NaIrSe2 in R3m, in the unit cell of NaIrS2 | HSE06 hybrid DFT | theoretical smallest direct gap 1.752 eV
Tl2LiYI6 in Fm-3m | LDA (VWN) | theoretical smallest direct gap 2.284 eV